DFT results

With HSE06, we obtain for Ga on In's site next to Mo on In's site in bixbyite In2O3 (space group Ia-3) (charge +1, spin 1, on the In site with 6 O at a mean 2.18 Å and the In site with 6 O at a mean 2.19 Å, about C1 symmetry, nucleus: In with 6 O at 2.13 to 2.27 Å, 3.33 Å from the atom with the most spin) (remark: the isotropic part lacks core polarization) a Fermi contact hyperfine parameter a of ¹¹⁵In of 87.2 MHz and an axial hyperfine parameter b for indium-115 (with A∥ = a + 2b) of 1.24 MHz.